DFT results

Within r²SCAN, tetragonal Zr₄Hf₄SiGe₃ [I4mm] (using the Zr₄Ti₄SiGe₃ cell parameters) is found to have a mean nearest-neighbour (NN) spacing of 2.706 angstrom and an average nearest-neighbor distance at the 8-coordinate Hf site of 2.742 angstrom.